Computed values

Within PBEsol, the MoSi2-type Hf2Cu(100) surface (I4/mmm, #139) (4.7 Å thick) is found to have a surface energy of 2.23 J m-2.
Within revPBE, the rutile TiO2(100) surface (9.2 Å thick) (remark: doubtful: it includes the strain energy of another functional's geometry) is found to have a surface energy of 0.47 J m-2. In the lab, TiO2 (rutile, P42/mnm) shows a mean surface energy of 2.2 J/m² (surface enthalpy).
The (010) surface of WMoGeSi3 (Amm2) (4.6 Å film) was studied in SevenNet-l3i5 (machine-learned potential), where its surface energy equals 1.23 J m-2.
Within PBE, the CoNiAl2(001) surface (P2_1, #4) (9.1 Å thick) (remark: doubtful: it includes the strain energy of another functional's geometry) is found to have a surface energy of 2.42 J m-2.
the Mg2ZnO3(001) surface (Immm, #71) (9.1 Å thick) was studied in PW91, where its surface energy equals 2.21 J m-2.
Within Stillinger-Weber (force field), the (110) surface of zinc-blende CdSe (F-43m) (11.0 Å film) is found to have a surface energy of 0.78 J m-2.
the ordered Cd0.5Hg0.5S0.5Te0.5(11-20) surface (P3m1, #156) (6.5 Å thick) was studied in PBE (remark: doubtful: it includes the strain energy of another functional's geometry), where its surface energy equals 0.09 J m-2.
the AuAg3(0001) surface (P6_3/mmc, #194) (9.4 Å thick) was studied in PBEsol, where its surface energy equals 0.97 J m-2.
Within r2SCAN+D3(BJ), the LiCuClBr(11-20) surface (P3m1, #156) (7.8 Å thick) (remark: doubtful: it includes the strain energy of another functional's geometry) is found to have a surface energy of 0.24 J m-2.
Within PBE, the (001) surface of C54 TiSi2 (Fddd) (4.3 Å film) is found to have a surface energy of 1.82 J m-2.
Within r2SCAN+rVV10, the CsCl-type BeNi(110) surface (7.3 Å thick) is found to have a surface energy of 2.83 J m-2.
the CaCd2C3N6(010) surface (C2/m, #12) (16.0 Å thick) was studied in r2SCAN, where its surface energy equals 0.55 J m-2.